DFT results

formula, symmetry, theory, result
LaCrZr2N4, Cmcm, DFT (r2SCAN), maximum sphere-projected spin moment 1.92 μB
Na2Ca3I8, C2/m, r²SCAN+rVV10 shifted to the HSE06 gap, direct absorption onset at α = 1 μm⁻¹ 5.10 eV; calculated excess of the optical onset over the energy gap 0.22 eV; direct absorption onset at α = 10 μm⁻¹ 5.41 eV; direct absorption coefficient at 589 nm 0.00 per μm; η_max of an ideal 0.5 μm thick solar cell (direct transitions only) 0.0 %